Computed values

Crystal; Space group; System; Functional; Remark; Result
W2IrPt; Pmm2; -2.25% biaxial strain in the (100) plane, other dimensions held; DFT-LDA; -; "DOS near EF (about ±0.2 eV) 0.475 states/eV per atom; average electron speed at the Fermi level 5.371 10⁵ m/s"
Cd2MgTe3; I-4m2; -; HSE06@PBE; -; computed minimum direct band gap 1.970 eV
barium strontium tantalum oxide BaSrTa2O6; Amm2; -; r²SCAN; -; computed E_gap 0.00 eV
tungsten titanium selenide WTi2Se6; C2/m; -; rVV10; -; formation energy from the elements -0.78 eV atom⁻¹
barium zirconium titanium oxide Ba3ZrTi2O9; Amm2; -; r²SCAN; -; average electron effective mass 0.85 mₑ
Nb6AsP5; Cm; -1% uniaxial strain along [001]; GGA-PBE; -; atomic volume 16.2 A^3/atom
aluminum indium phosphide Al3InP4; P-43m; +1% biaxial strain in the (001) plane; SevenNet-l3i5 (machine-learned potential); -; min. optical phonon freq. at Γ (imag. as negative) 102.3 cm^-1
zinc-blende CdS; F-43m; +2% uniaxial strain along [001], other dimensions held; GGA-PBEsol; -; min. optical phonon freq. at Γ (imag. as negative) 224.8 cm^-1
SrMn2O4; C2/c; -; GGA-PBE; doubtful; average electron effective mass 1.37 mₑ
Mg2Cu2S3Se; P3m1; -; SevenNet-l3i5 (machine-learned potential); -; atomic volume 21.1 A^3/atom
GeSiTi; F222; -; DFT-LDA; -; computed E_gap 0.00 eV
intermetallic MnFe2Pd4Ni5; Pmm2; -; GGA-PBE; -; "DOS near EF (about ±0.4 eV) 0.762 states/eV per atom; spin polarization near EF -47.78 %; largest local spin magnetic moment μ_spin 3.617 μB"